[r2SCAN] tetragonal In2Pt2Ba in I4/mmm, no. 139: hyperbolic bandwidth = 0.00 eV, chroma in the L*a*b* color space = 10, CIE L* = 74, CIE a* = 10, b* = -1, minimum ħω_p over polarizations = 4.57 eV
[r2SCAN+rVV10] ZrTe3 in P21/m: hyperbolic bandwidth = 0.26 eV, chroma in the L*a*b* color space = 4, CIE L* = 67, CIE a* = 3, b* = 2, minimum ħω_p over polarizations = 0.74 eV
[r2SCAN+rVV10] trigonal TiTl2S2 in P-3m1, no. 164: hyperbolic bandwidth = 0.00 eV, chroma in the L*a*b* color space = 6, CIE L* = 73, CIE a* = 2, b* = 5, minimum ħω_p over polarizations = 3.15 eV
[r2SCAN] orthorhombic PtTiSi in Pnma, no. 62: hyperbolic bandwidth = 0.00 eV, chroma in the L*a*b* color space = 1, CIE L* = 77, CIE a* = 1, b* = 1, solar absorptance of a flat surface = 45 %
[r2SCAN] WC-type NbN: hyperbolic bandwidth = 0.00 eV, chroma in the L*a*b* color space = 2, CIE L* = 72, CIE a* = 0.00, b* = -2, solar absorptance of a flat surface = 57 %
[r2SCAN] Pd2HgPb in Fm-3m: hyperbolic bandwidth = 0.00 eV, chroma in the L*a*b* color space = 9, CIE L* = 81, CIE a* = 1, b* = 9, minimum ħω_p over polarizations = 6.48 eV
[r2SCAN] SrPd2Si2 in I4/mmm: hyperbolic bandwidth = 0.00 eV, chroma in the L*a*b* color space = 20, CIE L* = 80, CIE a* = 2, b* = 20, minimum ħω_p over polarizations = 5.29 eV
[r2SCAN+rVV10] tetragonal Ta4NaO6 in P4/mmm, no. 123: hyperbolic bandwidth = 0.00 eV, chroma in the L*a*b* color space = 1, CIE L* = 66, CIE a* = 0.00, b* = -1, minimum ħω_p over polarizations = 3.19 eV
[r2SCAN] cubic GaInPt in F-43m, no. 216: hyperbolic bandwidth = 0.00 eV, chroma in the L*a*b* color space = 31, CIE L* = 85, CIE a* = 3, b* = 31, minimum ħω_p over polarizations = 8.06 eV
[r2SCAN+rVV10] orthorhombic ZnSrH in Pnma, no. 62: hyperbolic bandwidth = 0.95 eV, chroma in the L*a*b* color space = 6, CIE L* = 68, CIE a* = 6, b* = 1, minimum ħω_p over polarizations = 0.97 eV
[r2SCAN] orthorhombic Al2NiMg in Cmcm, no. 63: hyperbolic bandwidth = 0.00 eV, chroma in the L*a*b* color space = 4, CIE L* = 77, CIE a* = 2, b* = -3, minimum ħω_p over polarizations = 4.48 eV
[r2SCAN+rVV10] tetragonal SnInLi2 in P4/mmm, no. 123: hyperbolic bandwidth = 0.00 eV, chroma in the L*a*b* color space = 3, CIE L* = 94, CIE a* = -1, b* = 2, minimum ħω_p over polarizations = 7.91 eV